Simulation summary

compound, system, theory, remark, effective coordination number around Pr, average bond length of Pr [angstrom], effective coordination number around Zr, average bond length of Zr [angstrom], effective coordination number around O, average bond length of O [angstrom]
charge-compensated Pr-doped tetragonal ZrO2 (P42/nmc) with Pr on 18.8% of cation sites and vacancies on 4.69% of O sites, "fully relaxed, single Zr26Pr6O61 SQS", r2SCAN+rVV10, "the tetragonal cell is distorted, and is tetragonal only on average; nearer to cubic than to tetragonal", 7.5, 2.419, 6.6, 2.150, 3.4, 2.177